Formula, System, Method, Remark, "log10(equilibrium coverage) of the molecularly adsorbed species at 400 °C, as a fraction of sites and with reactions neglected"
amorphous SiO2 with 4.1 OH per nm², "MoO2Cl2 adsorbed on a full inhibitor layer of CF3COOH (bound by CF3COOH + OH* → C2O2F3* + H2O; 3.4 per nm²), 1.45 nm² cell, gas at 10 Pa", transition-state theory on optB88-vdW//r2SCAN+rVV10, not checked against measurements; one patch of a glass that a learned potential made; the slab has a lower form; with estimated vibrations, -9.4